Computed values

Task: estimate the LDA result for the (10-11) facet of hexagonal-diamond germanium (No. 194) (d_slab = 7.8 Å, hydrogen termination) (remark: doubtful: it includes the strain energy of another functional's geometry).
Answer: surface energy γ relative to the bulk crystal and gas-phase H2 0.191 J m⁻²